First-principles data

| compound | case | theory | remark | avg. no. of H-bonds donated to outer H₂O | average number of hydrogen bonds accepted from outer-sphere water molecules |
|---|---|---|---|---|---|
| C$_5$H$_{10}$NO$_2$⁺ in water | singlet, protonated at amine N and carboxyl O; ligand, in any protonation state: L-prolinate | B3LYP-D4/C-PCM with 12 explicit outer waters | - | 2.7 | 1.7 |
| C$_4$H$_5$O$_4$⁻ in water | singlet, protonated at carboxyl O; ligand, in any protonation state: succinate | B3LYP-D4/C-PCM with 12 explicit outer waters | - | 1 | 6.3 |
| aqueous C10H12N2O8⁴⁻ | singlet; ligand, in any protonation state: ethylenediaminetetraacetate | B3LYP-D4/C-PCM with 12 explicit outer waters | - | 0.0 | 13 |
| S$_2$O$_3$²⁻ in water | singlet; ligand, in any protonation state: thiosulfate | B3LYP-D4/C-PCM with 12 explicit outer waters | - | 0.0 | 8 |
| C$_2$H$_4$O$_3$ in an aqueous medium | singlet, protonated at alcohol O and carboxyl O; ligand, in any protonation state: glycolate | B3LYP-D4/C-PCM with 12 explicit outer waters | - | 2 | 3.3 |
| C$_3$H$_8$NO$_3$⁺ in water | singlet, protonated at alcohol O, amine N and carboxyl O; ligand, in any protonation state: L-serinate | B3LYP-D4/C-PCM with 12 explicit outer waters | - | 5 | 2.3 |
| C$_2$H$_8$N$_2$ in an aqueous medium | singlet; ligand, in any protonation state: ethylenediamine | B3LYP-D4/C-PCM with 12 explicit outer waters | a structure keeps a stray imaginary mode | 0.7 | 2 |
| C$_3$H$_7$NO$_2$ in an aqueous medium | singlet, protonated at amine N; ligand, in any protonation state: L-alaninate | B3LYP-D4/C-PCM with 12 explicit outer waters | - | 2.3 | 4.7 |